amorphous InGaZnO4 (cooled at 270 K/ps), H atom (neighbours Zn at 1.79 Å (which has 4 O), In at 2.06 Å (4 O); nearest O at 2.43 and 2.52 Å) with the most spin in its sphere at interstitial H (charge 0; as H on metal; nearest metals Zn at 1.8 Å, In at 2.1 Å, In at 2.7 Å, Ga at 3.2 Å and In at 3.5 Å) by LAK on r2SCAN geometries (remark: a learned potential made the glass; the structure isn't a minimum in HSE06; this form is never the stable one in HSE06) => isotropic ¹H hyperfine coupling 651 MHz, principal ¹H hyperfine value (smallest in size) 648 MHz, principal ¹H hyperfine value (middle in size) 649 MHz, principal ¹H hyperfine value (largest in size) 655 MHz